* CdBe4Au3 [No. 146]: r2SCAN density 11.53 g/cm³, mean distance to the nearest neighbour 2.452 Å, lattice constant a 6.594 Å, lattice constant c 8.482 Å, mean distance from the Cd site to its 13 nearest neighbours 2.743 Å
* NaLiI6O16 [P-4]: r2SCAN calculated band gap 3.66 eV
* NbSSe, sheet, +3% biaxial strain in its plane: PW91 density of states within about 0.2 eV of the Fermi level 1.045 states/eV per atom, energy relative to the unstrained cell 22.79 meV/atom, mean in-plane stress, positive in tension 3.390 N/m
* beta-cuprous chloride: PBEsol+U calculated band gap 2.05 eV; vs experiment: CuCl (F-43m): band gap = 3.3 eV (approximate)
* cesium monoxide [No. 166], -2% isotropic strain within the (0001) plane: HSE06@PBE calculated band gap 1.88 eV; vs experiment: unstrained Cs2O (R-3m): band gap = 2.0 eV (approximate)
* ordered Si0.5Ge0.5 [No. 11], -2% isotropic strain within the (001) plane: MACE-MPA-0 (machine-learned potential) energy relative to the unstrained cell 9.256 meV/atom, mean in-plane stress, positive in tension -3.480 GPa
* zinc silicon nitride [No. 166]: PBE hole mass (harmonic mean over directions) 0.677 m_e
* CaRh2P2 [No. 139]: PBE density of states within about 0.2 eV of the Fermi level 0.600 states/eV per atom, Drude plasma energy (mean over directions) 2.769 eV, Drude plasma energy (in the basal plane) 2.229 eV, Drude plasma energy (along c) 3.615 eV, resistivity times mean free path, ρλ (mean over directions) 22.91 10⁻¹⁶ Ω m², resistivity times mean free path, ρλ (in the basal plane) 33.64 10⁻¹⁶ Ω m²